formula	case	functional	remark	barrier for the same area of wall without the defect [eV]
lanthanum substituted on the hafnium site at the 180° domain wall on (110) in ferroelectric Pca2_1 Hf₀.₅Zr₀.₅O₂	with the tetragonal pattern reversed and the polar layers in register, cations ordered in planes that alternate along c, charge -1, defect at (0.5, 0.5, 0) of the non-polar parent's cell, one defect per 74 Å² of wall, wall moving with oxygen crossing the cation plane	PBEsol on r2SCAN+rVV10 geometries	not checked against measurements; depends on the cell's width	0.256
Zr_Al at the 180° (213̄0) domain wall in wurtzite AlN	kinked IDB*, kink spacing 2½ cells, migrating by kink motion, charge state +1, one defect per 82 Å² of wall	r2SCAN on r2SCAN+rVV10 geometries	not checked against measurements	1.027
Hf_Al at the 180° (101̄0) domain wall in wurtzite AlN	IDB*-type inversion domain wall (zigzag), defect in the +1 charge state, areal defect density 1/93 Å⁻², flat-wall migration	HSE06 on r2SCAN+rVV10 geometries	not checked against measurements	3.071
O-site vacancy at the (100)-plane 180° domain wall in Pca2₁ orthorhombic HfO₂	with the tetragonal pattern reversed and the polar layers in register, charge +2, defect at (0.25, 0.25, 0.25) of the non-polar parent's cell, 4-fold O site, one defect per 51 Å² of wall, wall moving with oxygen crossing the cation plane	r2SCAN on r2SCAN+rVV10 geometries	not checked against measurements	0.090
Al in place of Hf at the 180° domain wall on (010) in polar orthorhombic (Pca21) HfO2	with the tetragonal pattern reversed and the polar layers in register, which is locally Pbca, charge -1, defect at (0, 0, 0) of the non-polar parent's cell, one defect per 53 Å² of wall, wall moving with oxygen crossing the cation plane	LDA on r2SCAN+rVV10 geometries	not checked against measurements	0.840
fluorine substituted on the oxygen site at the 180° domain wall on (010) in ferroelectric Pca2_1 HfO₂	DW type: tetragonal pattern conserved with no polar-layer offset, charge: +1, defect position in nonpolar parent cell: (0.25, 0.75, 0.25), site: 3-fold O, DW area per defect: 53 Å², DW motion: O stays in its cation tetrahedron	r2SCAN on r2SCAN+rVV10 geometries	not checked against measurements	0.282
interstitial O at the 180° domain wall on (010) in polar orthorhombic (Pca21) Hf0.5Zr0.5O2	wall propagation by O passage through the cation plane, tetragonal mode flipped with zero polar-layer shift (local Pbca stacking), (001)-layered cations, defect charge -2, located at (0, 0, 0.5) of the nonpolar prototype cell, areal defect density 1/(53 Å²)	PBEsol on r2SCAN+rVV10 geometries	not checked against measurements	0.729
silicon substituted on the zirconium site at the 180° domain wall on (100) in ferroelectric Pca2_1 ZrO₂	with the tetragonal pattern reversed and the polar layers in register, charge 0, defect at (0, 0, 0) of the non-polar parent's cell, one defect per 51 Å² of wall, wall moving with oxygen crossing the cation plane	r2SCAN+rVV10	not checked against measurements	0.077